Calculated properties

formula & symmetry & case & theory & remark & energy difference ΔE with respect to the P-62m phase [meV/atom] \\
\hline
KS & P63/mmc & started as NiAs type & PET-OMat-S (machine-learned potential) & doubtful: it relaxed to a cell whose proportions differ from the given one's by over 8% & 563.7 \\
HfRuGe & Ima2 & - & HSEsol & doubtful: it includes the strain energy of another functional's geometry & -21.78 \\